Relaxed structures from a DFT study of the reaction Rh(CH2CHCH2)(CO)2* + O* → Rh(CO)2* + CH2CHCH2O* on Rh(111) precovered with 7.9 O per nm²

They can include metastable forms and reference structures, such as a clean host or a free molecule. Learned potentials proposed many of the starting structures, and made any amorphous part.

A slab (O8Rh64), relaxed in rev-vdW-DF2 with the first 32 atoms held:
72
Lattice="10.7803 0 0 -5.3901 9.336 0 0 0 25" pbc="T T F"
Rh 0 1.556 6
Rh 2.695 1.556 6
Rh 5.39 1.556 6
Rh 8.085 1.556 6
Rh -1.347 3.89 6
Rh 1.347 3.89 6
Rh 4.043 3.89 6
Rh 6.738 3.89 6
Rh -2.695 6.224 6
Rh 0 6.224 6
Rh 2.695 6.224 6
Rh 5.39 6.224 6
Rh -4.043 8.558 6
Rh -1.348 8.558 6
Rh 1.348 8.558 6
Rh 4.043 8.558 6
Rh 1.347 0.778 8.2
Rh 4.043 0.778 8.2
Rh 6.738 0.778 8.2
Rh 9.433 0.778 8.2
Rh 0 3.112 8.2
Rh 2.695 3.112 8.2
Rh 5.39 3.112 8.2
Rh 8.085 3.112 8.2
Rh -1.347 5.446 8.2
Rh 1.347 5.446 8.2
Rh 4.043 5.446 8.2
Rh 6.738 5.446 8.2
Rh -2.695 7.78 8.2
Rh 0 7.78 8.2
Rh 2.695 7.78 8.2
Rh 5.39 7.78 8.2
Rh 8.081 0.002 10.342
Rh -2.685 4.659 10.339
Rh 2.695 0.001 10.357
Rh 10.772 0.002 10.389
Rh 1.342 2.329 10.379
Rh 4.048 2.337 10.371
Rh 6.747 2.345 10.382
Rh 9.426 2.336 10.383
Rh 0.006 4.659 10.374
Rh 2.691 4.67 10.387
Rh 5.388 4.66 10.371
Rh -1.345 6.981 10.376
Rh 1.354 7.007 10.385
Rh 4.047 7.006 10.371
Rh 6.741 6.988 10.369
Rh 0.007 9.329 10.367
Rh 5.37 1.564 12.546
Rh 5.423 6.271 12.543
Rh -1.399 8.529 12.523
Rh -4.016 8.55 12.52
Rh 0.011 1.534 12.649
Rh 2.724 1.478 12.557
Rh 6.756 3.916 12.572
Rh -2.703 6.268 12.606
Rh -0.04 6.291 12.565
Rh 8.038 1.576 12.679
Rh 4.134 3.834 12.66
Rh -1.419 3.939 12.656
Rh 1.261 8.6 12.693
Rh 4.078 8.567 12.667
Rh 1.33 3.868 12.761
Rh 2.707 6.212 12.764
O 9.457 0.78 13.867
O 6.585 0.872 13.895
O 2.801 2.936 13.851
O -0.097 3.092 13.865
O 7.962 4.776 13.89
O 4.244 5.438 13.851
O 1.192 5.529 13.863
O 2.685 7.833 13.859
